Computed values

MoSnSe4 (P2/m, no. 10) by LDA => lowest optical phonon at the zone centre (negative if imaginary) 15.57 cm⁻¹
Au2ZnSnSe4 (Aem2) by AM05 => density of states within about 0.4 eV of the Fermi level 0.289 states/eV per atom
Rb3Sb2Cl9 (P321, no. 150) by LDA => hole mass (harmonic mean over directions) 0.816 m_e
barium titanate (BaTiO3) (Pm-3m, no. 221), in the unit cell of PbTiO3 by LDA => lowest optical phonon at the zone centre (negative if imaginary) 87.53 cm⁻¹
NiAgCu2In2 (P-6m2, no. 187), pressure: 1.5 GPa by GGA-PBEsol => density of states within about 0.2 eV of the Fermi level 0.325 states/eV per atom
OsFe3B4 (Pm, no. 6), (001)-plane biaxial strain: +2% by r²SCAN => computed band gap 0.00 eV
GaNbTe4 (P2/m, no. 10) by LDA (remark: doubtful: it includes the strain energy of another functional's geometry) => formation energy -0.23 eV per atom
Ga2BP3 (Imm2), at 10 GPa by GLLB-SC => mean electron effective mass 0.33 electron masses
ordered AlP0.5Sb0.5 (P3m1, no. 156), uniaxially strained by -2% along [11-20] by LDA (remark: doubtful: the gap is so narrow that the bands may be crossed or inverted) => computed smallest direct gap 0.095 eV
TiPtSi4 (Amm2, no. 38), in the unit cell of TiNiSi4 by rSCAN => density of states within about 0.2 eV of the Fermi level 0.504 states/eV per atom
ordered Nb0.5Ta0.5VSi2 (Pmmm, no. 47) by MACE-MPA-0 (machine-learned potential) (remark: without LO-TO splitting) => highest zone-center phonon frequency 354 cm⁻¹
anatase hafnium oxide by GGA-PBE (remark: doubtful) => energy relative to the fluorite structure -96.33 meV/atom